Simulation summary

compound  system  functional  remark  N$_s$↑ − N$_s$↓ in the atom's PAW sphere [electrons]  on-site p spin magnetisation within the PAW radius [electrons]  d-orbital spin population in the atom's PAW sphere [electrons]
amorphous InGaZnO$_4$ generated with a cooling rate of 3 K/ps  In atom (neighbours O at 2.04, 2.06, 2.13, 2.17 and 2.27 Å; nearest metal Zn at 3.05 Å; 3.22 Å from the defect) at an O vacancy (charge +1; the missing O was bonded to 1 In and 2 Ga; nearest metals Ga at 1.8 Å, Ga at 2.0 Å, In at 2.5 Å, In at 3.2 Å and Ga at 3.7 Å)  LAK on r2SCAN geometries  a learned potential made the glass; this form is never the stable one in HSE06  -0.002  -0.002  0.000